Computed values

- Ba3CaRu4O12 (Amm2): SevenNet-0 (machine-learned potential) bulk modulus 144 GPa
- Mg3Hf2TaN6 (C2/m): PET-MAD-S 1.6 (machine-learned potential) bulk modulus 198 GPa
- La2Ru2SiSn (P4mm): r²SCAN bulk modulus 71 GPa
- Hg2S3TeZn2 (P3m1): Stillinger-Weber (force field) bulk modulus 85 GPa
- Ru4Cu3Al7 (P4/mmm): HSE12s bulk modulus 172 GPa
- BaCrO4 (Cmcm): PET-MAD-S 1.6 (machine-learned potential) bulk modulus 45 GPa; vs experiment: BaCrO4 (Pnma): bulk modulus 53 GPa
- Al3In2Sb5 (Imm2): PBEsol bulk modulus 49 GPa
- Ca2GaGeIr2 (P4mm): r²SCAN bulk modulus 75 GPa
- Ag2InS4Tl (I-4): r²SCAN bulk modulus 56 GPa
- Mg2NiY (Cmcm): SevenNet-l3i5 (machine-learned potential) bulk modulus 64 GPa
- AcBi2KLi2 (P-3m1): PBEsol bulk modulus 22 GPa
- AlGa2RuSc3Zn2 (Amm2): PET-MAD-S 1.6 (machine-learned potential) bulk modulus 84 GPa
- In5As2Sb3 (C2/m): MACE-MPA-0 (machine-learned potential) bulk modulus 50 GPa
- Al7NiTi4 (Immm): EAM (force field) bulk modulus 68 GPa
- Ru2Ta (I4_1/amd): PBEsol bulk modulus 288 GPa
- F6Na2Te (P312): SevenNet-l3i5 (machine-learned potential) bulk modulus 26 GPa
- SrLaAuSTe2 (Cmcm): PBEsol bulk modulus 50 GPa
- CrMn2Si (P4/mmm): PBEsol bulk modulus 281 GPa
- AuPd2RhSc4 (R-3m): PET-OMAD-S (machine-learned potential) bulk modulus 117 GPa
- Hg2SeTe2Zn (Cm): Stillinger-Weber (force field) bulk modulus 50 GPa
- C2SSiTi4 (P-6m2): PBEsol bulk modulus 184 GPa
- Zr2Ta3Ge4 (P21/c): PBEsol bulk modulus 177 GPa
- AgAu3Zn4 (R-3m): MACE-MPA-0 (machine-learned potential) bulk modulus 108 GPa
- AgAsGa2Se2 (I-4m2): PBEsol bulk modulus 62 GPa
- Al2C2NbZr3 (P3m1): PBEsol bulk modulus 144 GPa
- Mg3Pd2Pt (P4/mmm): MACE-MPA-0 (machine-learned potential) (remark: doubtful: it relaxed to a cell whose proportions differ from the given one's by over 8%) bulk modulus 96 GPa
- Au3Bi3In4 (P3m1): PBEsol bulk modulus 59 GPa
- MnTa2W (Pmma): PBEsol bulk modulus 257 GPa
- Cr3Ru (P4/mmm): PBEsol bulk modulus 277 GPa
- AgAuBr4Cu4I4 (Imm2): GFN1-xTB (tight binding) bulk modulus 23 GPa
- Ba2NiO6U (Fm-3m): PBEsol bulk modulus 129 GPa
- Co2Sn3Y3 (C2/m): MACE-MPA-0 (machine-learned potential) bulk modulus 73 GPa